Simulation summary

PBEsol predicts that CdAs2O6 in P-31m, No. 162 (under biaxial strain of -0.75% in the (0001) plane) has a static permittivity of 10.8.

PBE gives Al4Sb3Bi in P-4m2, No. 115 (remark: doubtful) a static permittivity of 16.6.

r2SCAN gives cotunnite-type ThO2 a static permittivity of 35.9. When ThO2 (phase not stated) is measured, the static permittivity is 18.9 (single crystal, at 0.3 MHz, high purity).

PBEsol predicts that MgZnO2 in P-6m2 (-0.8% uniaxial strain along [0001]) has a static permittivity of 10.5.

PBE+D3(BJ) gives BiTeCl in P63mc, No. 186 (under biaxial strain of -0.8% in the (0001) plane) (remark: doubtful) a static permittivity of 23.2.

PBE predicts that wurtzite MgO in P63mc, No. 186 (under biaxial strain of +2% in the (10-10) plane) has a static permittivity of 6.2. When unstrained MgO (phase not stated) is measured, the static permittivity is 9.8 (single crystal, 80 K, at 8 GHz).

PBE gives WN2 in P-6m2, No. 187 (+1% uniaxial deformation along [1-100]) a static permittivity of 13.9.

PBEsol gives KBaSnNbO6 in F-43m a static permittivity of 24.2.